Calculated properties

crystal & space group & functional & shear modulus [GPa] & Young's modulus [GPa] \\
\hline
Zr$_4$ZnGa$_3$ & Pmm2, no. 25 & r²SCAN & 69.5 & 175 \\
Ti10FeSb5 & I422 & r²SCAN & 66 & 168 \\
ThB$_2$C$_2$ & P4/mbm, no. 127 & r²SCAN & 145 & 352 \\
MgSnO$_3$ & Pm$\bar{3}$m, no. 221 & r²SCAN & 80 & 209 \\
Ba$_2$O(OH)$_2$ & C2/m, no. 12 & r²SCAN & 23 & 61 \\
Mn$_2$Pd$_9$Bi & P4/mmm, no. 123 & r²SCAN & 49 & 133 \\
TiW & Cmmm, no. 65 & r²SCAN & 56 & 154 \\
Tb$_2$BC & C2/m, no. 12 & r²SCAN & 40 & 98 \\